Calculated properties

Within r²SCAN, RhPbS (space group P21/c) is found to have a mean distance d_avg of the 4 nearest atoms from the Pb site of 2.761 Å.
PbGeSi4N8 (space group Pm) was studied in r²SCAN, where its mean distance d_avg of the 4 nearest atoms from the Pb site equals 2.077 Å.
Within r²SCAN, Cu2HgPbSeTe3 (space group #8) is found to have a mean distance d_avg of the 4 nearest atoms from the Pb site of 2.881 Å.
Cd5Pb3S7Te (space group #8) was studied in HSE06, where its mean distance d_avg of the 4 nearest atoms from the Pb site equals 2.859 Å.
Within GGA-PBEsol, PbGaF5 (space group C2/c) is found to have a mean distance d_avg of the 4 nearest atoms from the Pb site of 2.423 Å.
Within HSE06, AgAlPbS4 (space group #5) is found to have a mean distance d_avg of the 4 nearest atoms from the Pb site of 2.526 Å.
Within HSE06, Cu2PbGeS2Se2 (space group #5) is found to have a mean distance d_avg of the 4 nearest atoms from the Pb site of 2.938 Å.
Within r²SCAN, Pb5Ge4Si7 (space group Pm) is found to have a mean distance d_avg of the 4 nearest atoms from the Pb site of 2.839 Å.
Pb2SiGe2 (space group Cm) was studied in r²SCAN, where its mean distance d_avg of the 4 nearest atoms from the Pb site equals 2.835 Å.